compound; space group; system; functional; remark; result; measured
amorphous Ta2O5 with 4.7 OH/nm²; -; "MoO2Cl2 adsorbed on a full inhibitor layer of trimethoxy(propyl)silane (bound by Si(nPr)(OMe)3 + H* → SiC5H13O2* + CH4O; 1.6 per nm²), less one molecule per cell,, in-plane cell area 1.27 nm²"; ωB97M-V//r2SCAN+rVV10; "not checked against measurements; one patch of a glass that a learned potential made; the slab has a lower form"; adsorption energy of the intact molecule, negative when bound -1.20 eV; -
one Al atom on free-standing monolayer 1H-MoTe2 with one Te vacancy in the upper face; -; where it lands from below; r2SCAN+rVV10; -; "electrons lost by Al according to Bader charge analysis 0.75 e; Hirshfeld spin moment of Al 0.00 Bohr magnetons; net spin magnetization 1 Bohr magnetons; minimum Al–Te separation 2.86 angstrom"; -
elementary step AlH(CH3)2F* + TaF4* → Al(CH3)2F* + TaHF4* on Al-terminated Al3Ta(110); -; -; harmonic transition-state theory on rev-vdW-DF2; "this method missed its lab check on barriers; no saddle, as the path falls straight to the products"; "log10 k_fwd (s⁻¹ per site, unit coverages) at 200 °C 8.0; log10 k_fwd (s⁻¹ per site, unit coverages) at 300 °C 8.6; log10 k_fwd (s⁻¹ per site, unit coverages) at 400 °C 9.0; 300 °C reverse rate constant per site at unit coverages, log10(k/s⁻¹) 10.1"; -
the reaction Mo(PhEt)2* → Mo(cyclo[C(CHCH3)CHCHCHCHCH])(PhEt)* + H* on Mo(110) precovered with 0.6 PhEt per nm²; -; 1.75 nm² cell, PhEt: ethylbenzene; harmonic transition-state theory on rev-vdW-DF2; "this method missed its lab check on clean surfaces' barriers; any barrier to entering the layer is left out; may be too fast, as any rise to the separated fragments isn't counted"; log10(s_r) at 300 °C, with s_r the reactive sticking coefficient without blocking by the layer 0.0; -
wurtzite Al0.67Sc0.33N with carbon and oxygen impurities occupying 2.08% and 2.08% of the anion sublattice, respectively; -; zero stress, single Al32Sc16CN46O SQS, monodomain state; DFT-PBEsol; not checked against measurements; "33 component of the piezoelectric stress tensor e 2.71 C/m2; 31 component of the piezoelectric stress tensor e -0.78 C/m2; 15 component of the piezoelectric stress tensor e -0.25 C/m2; e31,f -2.69 C/m2"; -
gaseous SbF2Br⁻; -; doublet, anion of: bromodifluoroantimony; ωB97X-D3(BJ); -; ZPE correction 0.097 eV; -
gaseous B2Cl4⁺; -; doublet, cation of: diboron tetrachloride; ωB97X-D3(BJ); -; "Hirshfeld charge per Cl atom 0.16 e; Hirshfeld charge per B atom 0.18 e; Hirshfeld spin density on each chlorine atom 0.14; Hirshfeld spin density on each boron atom 0.22"; -
rutile TiO2 supercell (8 formula units) with 1 Ge substituting for Ti; -; (001)-oriented film under +2% epitaxial strain, C2/m symmetry, axes of the ideal rutile cell, a ≤ b; DFT (LDA); not checked against measurements; "lattice parameter a 4.623 angstrom; b 4.623 angstrom; cell length c 2.882 angstrom; unit-cell volume per formula unit (V/Z) 30.80 Å^3; maximum lattice angle deviation from 90° 0.1 degrees"; -
bulk solid phase of CuCl2; C2/m; etch reaction CuCl2(s) + 2 NH3(g) → CuCl2(NH3)2(g); HSE06-D3(BJ)//r2SCAN+rVV10; only r2SCAN+rVV10 has a lab check's verdict; ΔE_overall per atom removed -0.25 eV; -
Si–O bond cleavage in the silicon oxynitride cluster model Si(NH2)(OH)2-OSiH3 by F⁻ in aqueous solution; -; 3 added explicit waters, c(etchant) = 1 mol/L, along the associative path; LC-ωPBE-D3(BJ)/SMD//B3LYP-D4; this method missed its lab check; "ΔG_RC relative to isolated reactants (T = 25 °C) 22.4 kJ mol⁻¹; G(TS1) − G(separated reactants) for Si–F formation at 25 °C 42.4 kJ mol⁻¹; Gibbs free energy change for forming the intermediate adduct from the separated reactants at 25 °C 32.9 kJ mol⁻¹; Gibbs energy of the Si–O cleavage transition state (TS2) at 25 °C measured from the reactants at infinite separation 70.6 kJ mol⁻¹; Gibbs free energy change from the separated reactants to the product complex at 25 °C 17.5 kJ mol⁻¹"; -
hexagonal ReB2; -; single-crystalline, (10-10) top surface, in-plane current with I ⟂ [-12-10], specularity parameter p = 0 at all surfaces; r2SCAN + a Boltzmann size-effect model; "not checked against measurements; its bulk resistivity comes from a calculation that missed its lab check"; "electrical resistivity at T = 295 K for a square cross-section interconnect line with 5 nm width 7.30 μΩ cm; electrical resistivity at T = 295 K for a square cross-section interconnect line with 10 nm width 5.08 μΩ cm; electrical resistivity at T = 295 K for a square cross-section interconnect line with 20 nm width 3.94 μΩ cm"; -
HfZrO4; Pc; Al migration by the interstitial mechanism, an ordered alloy, path: the lowest for long-range travel along one line, charge +3; DFT (r2SCAN); "a rival form or path lies close; not checked against measurements"; "pressure derivative of the migration barrier, dE_m/dP -3.0 Å^3; biaxial strain sensitivity of the activation energy for migration, (001) plane, tension positive 114 meV/%; strain coefficient of the migration energy under uniaxial tension along [100] 46 meV/%"; -
amorphous WO3 with 4.1 OH/nm² (model of the native oxide on W); -; "reaction C4H9S* → C4H8 + S* + H* at a full inhibitor layer of butanethiol (bound by BuSH + OH* → C4H9S* + H2O; 4.1 per nm²), in-plane cell area 1.46 nm²"; transition-state theory on r2SCAN+rVV10; "this method missed its lab check on layers' densities and losses; one patch of a glass that a learned potential made; the loss may only thin the layer"; "log10 of the site-normalized net reaction rate in s⁻¹ at 150 °C, with competing channels neglected -7.0; log10 of the site-normalized net reaction rate in s⁻¹ at 250 °C, with competing channels neglected -3.2; log10 of the site-normalized net reaction rate in s⁻¹ at 350 °C, with competing channels neglected -0.7; log10 of the site-normalized net reaction rate in s⁻¹ at 450 °C, with competing channels neglected 1.2"; -
beta-Ga2O3; C2/m; B on Ga's site, tetrahedral Ga site, neutral, B relaxed off the site, averaged over directions; r2SCAN + T-matrix and Boltzmann transport; this method missed its lab check; n_defect for a 10% reduction in κ_L at 300 K 6.5e+19 per cm³; -
B2 RhAl; -; -; DFT-PBEsol; -; lattice parameter a 2.972 angstrom; a = 2.99 Å (CsCl type)
a-InGaZnO (In:Ga:Zn = 2:3:1); -; "O atom (bonded to 3 In and 1 Zn; 3.65 Å from the defect) at interstitial H (charge +1; as a hydroxyl; nearest metals In at 2.7 Å, In at 2.8 Å, In at 2.9 Å, In at 2.9 Å and In at 3.0 Å)"; DFT (r2SCAN); "such values missed their lab check; a learned potential made the glass"; "¹⁷O NMR quadrupolar coupling parameter C_Q -2.14 MHz; quadrupolar asymmetry 0.01"; -
gas-phase reaction Ga(NEtMe)3 → Ga(NEtMe)2 + NEtMe; -; -; ωB97M-V//PBE0-D3(BJ); not checked against measurements; "bond dissociation energy at 298 K (as an enthalpy) 306.6 kJ mol⁻¹; ΔG (298 K, 1 bar) 244 kJ mol⁻¹; ΔG (500 K, 1 bar) 201 kJ mol⁻¹; ΔG (700 K, 1 bar) 158 kJ mol⁻¹"; -
amorphous HfO2 with 6.7 OH groups/nm²; -; "surface O atom (bonded to 3 Hf; 3.9 Å below the adsorbate-free surface's top heavy atom) beside reacted MoOCl4 (split into Cl3MoO (on O) and Cl (on Hf)), adsorbed at an areal density of 0.84/nm²"; HSE06 ΔSCF on r2SCAN+rVV10 geometries; "its lab check passed, but had no case like this; one small patch, and a learned potential made the glass; other products may be lower"; "O 1s binding energy (referenced to the vacuum level of the adsorbate-free surface, calibrated to one measured line) 534.16 eV; O 1s core-level shift with respect to the substrate line -0.19 eV"; -
Sc substituting for Al paired with O substituting for N at the 180° domain wall on (21-30) in wurtzite AlN; -; IDB* wall with one kink per 2.5 unit cells, moving by kink propagation, q = +1, defect sites (0.333, 0.667, 0) and (0.333, 0.667, -0.5) in the non-polar parent cell, wall area per defect 82 Å²; LDA on r2SCAN+rVV10 geometries; "not checked against measurements; uncorrected for its images' field, which can attract the wall"; "energy barrier for the DW to step through the point defect, easy direction of motion 0.556 eV; barrier to the wall stepping through the defect in the less favorable direction 0.722 eV; highest overall energy barrier for domain-wall motion past the defect in the easier direction 1.175 eV; maximum cumulative energy rise as the domain wall passes the defect, harder direction 1.354 eV"; -
gas-phase ion-pair dissociation e⁻ + Si(O)H2 → Si(O)H⁺ (rearranged) + H⁻ + e⁻; -; -; ωB97M-V//ωB97X-D3(BJ); not checked against measurements; 0 K thermochemical limit for the reaction 8.74 eV; -
Al/Pd-terminated B20 PdAl(210) with a flat, clean surface; -; cut with its top layer 0.21 Å above the next (Al/Pd) layer, primitive surface cell; PBEsol + Boltzmann transport; "the same calculation in r2SCAN missed its lab check on pure metals; leaves out conduction by topological surface states"; "diffusivity of surface scattering, 1 - p (0 if perfectly specular) 0.624; Δρ·d per surface, thick-film limit, averaged over current directions 21.70 μΩ cm nm; thickness-normalised excess resistivity Δρ·d for one surface of a thick film, current in the [001] direction 19.21 μΩ cm nm; thickness-normalised excess resistivity Δρ·d for one surface of a thick film, current in the [1-20] direction 24.23 μΩ cm nm; surface diffuseness 1 − p of the unrelaxed structure (0 = fully specular) 0.627; excess resistivity × film thickness per surface, thick-film limit, assuming completely diffuse surface scattering 34.80 μΩ cm nm"; -
perovskite SrHfO3 with 1 Sc for Hf and 1 F for O in 8 formula units; -; lowest arrangement found, stress-free, space group P1, pseudocubic axes a ≤ b ≤ c; DFT-PBEsol; "not checked against measurements; includes local shifts around the defects"; "mean polar off-centring of hafnium along the a axis 0.001 angstrom; mean Hf polar displacement along the b axis 0.020 angstrom; c component of the average Hf polar displacement 0.004 angstrom; formal-charge ionic polarization 1.5 μC/cm2"; -
H-saturated Si(100)-2×1 (two H per dimer, one on each Si); -; band of the symmetric Si-C stretch of CH3 bonded to Si (one mode per cell) at the reacting site after the step Si-H* + SiMe3(NMe2) → Si-SiMe3* + HNMe2, 1.2 nm² per periodic cell; DFT-PBEsol; "not checked against measurements; the product may have lower forms; rough, from few k-points"; infrared intensity per cell, sum of the two in-plane polarizations 9.1 km/mol; -
gaseous MoCl3(OtBu); -; name: (tert-butoxo)trichloromolybdenum; PBE0-D3(BJ)//ωB97X-D3(BJ); not checked against measurements; "vertical IP 8.13 eV; AIE 7.73 eV; vertical electron affinity 1.29 eV; adiabatic EA 2.16 eV; vertical detachment energy of the anion 3.02 eV"; -
IrAl(110) slab with one P atom substituted at the Ir site 4.4 Å below its Al/Ir-terminated surface; -; -; rev-vdW-DF2; this method missed its lab check on pure metals; E_form(P_Ir) with respect to PH3(g) − 3/2 H2(g) and solid Ir 2.89 eV; -
reaction Rh(CO)3(NO)⁺(g) → Rh(CO)2(NO)(g) + CO⁺(g); -; -; ωB97M-V//ωB97X-D3(BJ); "not checked against measurements; far from the other functionals"; E_diss at 0 K 7.76 eV; -
non-crystalline In-Ga oxide of metal composition In:Ga = 1:5; -; "Ga atom (bonded to 4 O; 3.77 Å from the defect) at an O vacancy (charge +2; the missing O was bonded to 3 Ga; nearest metals Ga at 2.0 Å, Ga at 2.1 Å, Ga at 2.5 Å, In at 3.0 Å and Ga at 3.3 Å)"; DFT (r2SCAN); "not checked against measurements; a learned potential made the glass; without the cell's charged background, about 0.2 eV higher per unit of positive charge; with the core hole its sign may differ"; "initial-state Ga 1s core-level binding energy shift relative to the Ga average in the defect-free film 0.05 eV; change in the atom's initial-state Ga 1s binding energy on introducing the defect 0.15 eV"; -
In2O3 in the amorphous phase; -; "O atom (bonded to 3 In; 3.01 Å from the defect) at an O vacancy (charge +2; the missing O was bonded to 3 In; nearest metals In at 2.5 Å, In at 2.7 Å, In at 2.8 Å, In at 2.9 Å and In at 3.6 Å)"; LAK on r2SCAN geometries; "such values missed their lab check; a learned potential made the glass"; ¹⁷O NMR quadrupolar coupling parameter C_Q 4.86 MHz; -
CH2NC(ads) on nitrogen-terminated ε-TaN(10-11); -; -; rev-vdW-DF2; this method missed its lab check; formation energy relative to CH4(g), NH3(g) and H2(g) 1.73 eV; -
orthorhombic GeSe; -; substitutional boron on the germanium site, using elemental reference phases for the atomic chemical potentials; hybrid DFT (HSE06); not checked against measurements; "energy of defect formation with the Fermi level at the gap centre 1.42 eV; energetically most favorable charge state, Fermi level halfway between VBM and CBM 1 e; E_form at the VBM (q = +1) 0.74 eV; E_form at the VBM (q = -1) 2.62 eV"; -
clean (101) facet of anatase-phase TiO2; -; ordered monolayer of the phosphonic acid C12H11O3P (R-PO(OH)2 → RPO3H* + H*, R = biphenyl-4-yl, H* on a surface anion), packing density 2.58 molecules/nm², 1 per supercell; rev-vdW-DF2; -; "number of adsorbate–surface bonds averaged over the molecules 2 per molecule; bond length ⟨r(O_mol–Ti_surf)⟩ 2.03 angstrom"; -
vacant O site near the junction of HfO2 with the (001) surface of Si; -; 6.6 Å into amorphous HfO2 from interface 2, the lower (001) face of Si against HfO2, site bonded to 3 Hf; hybrid DFT (HSE06); one site in one model; "net spin polarization N↑ − N↓ in charge state +1 1 Bohr magnetons; shortest distance between Hf atoms on opposite sides of the vacancy, charge state +1 3.25 angstrom; highest Hirshfeld atomic spin density, on Hf, q = +1 0.46 Bohr magnetons"; -